Calculated properties

| Formula | Symmetry | Case | Functional | Remark | d_min(As–B), q = -2 [angstrom] | As off-site displacement, q = -2 [angstrom] |
|---|---|---|---|---|---|---|
| Al7BN8 | Cm | As on N's site, an ordered alloy, on the 2a site with 1 B + 3 Al neighbours at a mean 1.83 Å | DD-RSH-CAM | this charge state isn't settled | 2.02 | 0.05 |